Within r2SCAN+rVV10, the ligand transfer F* + Hhfac → hfac* + HF, which hands hfac to a top Y atom (originally bonded to 8 F) on (010) facet of YF₃ (cell area 1.66 nm²) is found to have an interatomic O-Y distance in the activated complex (bond made by the reaction) of 2.30 Å, an interatomic H-F distance in the activated complex (bond made by the reaction) of 0.97 Å, a hydrogen-oxygen distance in the transition-state geometry, for the bond that breaks of 1.92 Å, a r‡(F-Y), shorter of two cleaved bonds of 2.31 Å, a F–Y distance at the saddle point, longer of two bonds broken by the reaction of 3.35 Å and a lower bound for the TS imaginary mode (magnitude) of 596 1/cm.